trigonal Te in P3121, at 300 K
functional: r2SCAN+rVV10
frequency at 50% cumulative lattice thermal conductivity: 28 cm^-1
frequency at 90% cumulative lattice thermal conductivity: 56 cm^-1

monoclinic Mg$_{3}$Ta$_{2}$O$_{8}$ in C2/c, No. 15
functional: DFT-r2SCAN
average second-order on-site IFC of Mg atoms: 193 N/m
average second-order on-site IFC of Ta atoms: 563 N/m
average second-order on-site IFC of O atoms: 246 N/m

cubic yttrium dodecaboride in Fm$\bar{3}$m, No. 225
functional: DFT-r2SCAN
average second-order on-site IFC of Y atoms: 180 N/m
average second-order on-site IFC of B atoms: 315 N/m

tetragonal TiIrPtZn in I$\bar{4}$m2, No. 119
functional: DFT-r2SCAN
a-axis resistivity at room temperature: 32 μΩ cm
resistivity parallel to c at room temperature: 4.2 μΩ cm

rhombohedral TlScTe$_{2}$ in R$\bar{3}$m, No. 166
functional: r2SCAN+rVV10
remark: without LO-TO splitting
maximum zone-center phonon frequency (no LO-TO splitting): 237 cm^-1

monoclinic Na$_{3}$Nd(BO$_{3}$)$_{2}$ in P2$_{1}$/c, No. 14
functional: DFT-r2SCAN
electron polaron coupling constant α: 3.37
E$_{b}$ (electron polaron): 176 meV
electron-polaron mass m$_{pol}$: 1.1 m_e
average ħω_LO: 50 meV

CsNdCdTe3 in Cmcm
functional: r2SCAN+rVV10 and r2SCAN
electron polaron coupling constant α: 1.81
E$_{b}$ (electron polaron): 30 meV
electron-polaron mass m$_{pol}$: 0.82 m_e
hole Fröhlich parameter α$_{h}$: 1.71
E$_{b}$ (hole polaron): 28 meV
effective mass of the hole polaron: 0.66 m_e

trigonal LaAlWO$_{6}$ in P312, No. 149
functional: DFT-HSE06
ε$_{∞}$: 3.90
optical index n: 1.98
n$_{max}$ − n$_{min}$: 0.045
normal-incidence reflectivity from ε$_{∞}$: 0.107
clamped-ion polarisability: 13.5 Å³ per formula unit

tetragonal CaBe$_{2}$N$_{2}$ in I4/mcm, No. 140
functional: DFT-r2SCAN
position of the strongest infrared absorption band: 969 cm^-1
integrated IR intensity (strongest peak): 3341 km/mol
sum of infrared (IR) band intensities: 5306 km/mol
maximum polar LO phonon wavenumber: 1152 cm^-1

MnAlCr2Se6 in R3, at 300 K
functional: DFT-r2SCAN
phonon frequency below which 50% of the heat is carried for a grain size of 100 nm: 63 cm^-1
phonon frequency below which 90% of the heat is carried for a grain size of 100 nm: 131 cm^-1

marcasite-type nickel diarsenide
functional: DFT-r2SCAN
rms atomic displacement of nickel per Cartesian direction at 0 K: 0.038 Å
rms atomic displacement of arsenic per Cartesian direction at 0 K: 0.038 Å

MnPO4 in Pnma
functional: r2SCAN+U
F$_{vib}$ including zero-point energy at 50 K: 92 meV atom⁻¹
F$_{vib}$ including zero-point energy at 100 K: 91 meV atom⁻¹
F$_{vib}$ including zero-point energy at 200 K: 85 meV atom⁻¹
F$_{vib}$ including zero-point energy at 298 K: 72 meV atom⁻¹
F$_{vib}$ including zero-point energy at 600 K: 3 meV atom⁻¹
F$_{vib}$ including zero-point energy at 1000 K: -140 meV atom⁻¹